First-principles data

| formula | symmetry | functional | elastic constant C11 [GPa] | elastic constant C12 [GPa] | elastic constant C13 [GPa] | elastic constant C33 [GPa] | elastic constant C44 [GPa] |
|---|---|---|---|---|---|---|---|
| ZrSnSi8C10 | R3m | PET-MAD-S 1.6 (machine-learned potential) | 392.6 | 102.5 | 65.28 | 459.5 | -121.7 |